| formula | system | theory | remark | lowest-energy charge state when the Fermi level lies at the monolayer WS$_{2}$ valence-band edge [e] | stable charge state with the Fermi level at the conduction band minimum of monolayer WS$_{2}$ [e] |
|---|---|---|---|---|---|
| W on Hf's site near the interface of amorphous HfO2 on monolayer WS2 | 2.2 Å into the amorphous HfO2 from interface 1, at a site bonded to 7 O | HSE06+D3(BJ) | one site in one model; shallow levels aren't counted; its depth differs with its charge | 2 | 1 |